Calculated properties

crystal & system & theory & result \\
\hline
α-cristobalite SiO2(101) with 4.9 single silanols per nm² & reaction O-H* + SiMe4 → O-SiMe3* + CH4 (first ligand exchange), 1.63 nm² cell & r2SCAN+rVV10 & H-C distance at the transition state (a bond that the reaction forms) 1.17 Å; Si-O distance at the transition state (a bond that the reaction forms) 2.42 Å; O-H distance at the transition state (a bond that the reaction breaks) 1.57 Å; Si-C distance at the transition state (a bond that the reaction breaks) 2.28 Å; lower bound on the transition state's imaginary frequency 245 cm-1 \\
otherwise H-terminated diamond (110) surface & reaction H(g) + CH3* → CH4(g) (abstraction by a radical) at a surface C atom, with an H-terminated C neighbour, 1.07 nm² supercell & r2SCAN+rVV10 & H-C distance at the transition state (a bond that the reaction forms) 1.59 Å; C-C distance at the transition state (a bond that the reaction breaks) 1.95 Å; lower bound on the transition state's imaginary frequency 1175 cm-1 \\